Calculated properties

[RPBE on r2SCAN+rVV10 geometries] one lithium atom on free-standing graphene with a double vacancy whose 4 edge atoms are replaced by nitrogen (remark: the same calculation in r2SCAN+rVV10 missed its lab check): binding strength at the deepest site, measured from the isolated atom (positive if bound) = 4.72 eV, relative energy of the deepest site (zero: adatom on pristine sheet) = -3.69 eV
[rev-vdW-DF2 on r2SCAN+rVV10 geometries] single Ni adatom on suspended graphene containing a triple vacancy (remark: the same calculation in r2SCAN+rVV10 missed its lab check): binding strength at the deepest site, measured from the isolated atom (positive if bound) = 6.78 eV, relative energy of the deepest site (zero: adatom on pristine sheet) = -5.27 eV
[HSE06+rVV10 on r2SCAN+rVV10 geometries] one gallium atom on free-standing graphene with a double vacancy whose 4 edge atoms are replaced by nitrogen (remark: the same calculation in r2SCAN+rVV10 missed its lab check): binding strength at the deepest site, measured from the isolated atom (positive if bound) = 5.33 eV, relative energy of the deepest site (zero: adatom on pristine sheet) = -4.33 eV
[HSE06+rVV10 on r2SCAN+rVV10 geometries] Li single atom + V_Se(top) in free-standing 1H-WSe2 monolayer (remark: the same calculation in r2SCAN+rVV10 missed its lab check): binding strength at the deepest site, measured from the isolated atom (positive if bound) = 2.44 eV, relative energy of the deepest site (zero: adatom on pristine sheet) = -1.25 eV
[r2SCAN+rVV10] one cobalt atom on free-standing graphene with a double vacancy whose 4 edge atoms are replaced by oxygen (remark: this method missed its lab check): binding strength at the deepest site, measured from the isolated atom (positive if bound) = 1.80 eV, energy relative to bulk Co at its deepest site = 3.10 eV, relative energy of the deepest site (zero: adatom on pristine sheet) = -0.97 eV
[HSE06+rVV10 on r2SCAN+rVV10 geometries] one Ta atom on a perfect, vacancy-free 1T-TiS2 ML sheet (freestanding) (remark: the same calculation in r2SCAN+rVV10 missed its lab check; a lower state that displaces an atom of the sheet isn't counted): binding strength at the deepest site, measured from the isolated atom (positive if bound) = 7.23 eV
[PBEsol on rescaled r2SCAN geometries] Cu (Fm-3m, cubic), pair of carbon interstitials, 108-atom host supercell (remark: not checked against measurements): E_bind for the most energetically favourable geometry found (positive if bound) = 0.119 eV
[RPBE on rescaled r2SCAN geometries] Al (Fm-3m), Ru-H pair (Ru on Al's site and interstitial H), 108-site supercell, 3.33 Å apart, sharing 2 host neighbours, H beside 4 Al (remark: not checked against measurements; takes r2SCAN's k-mesh correction, which is too large for this functional): binding energy E_b (positive values indicate an attractive interaction) = 0.055 eV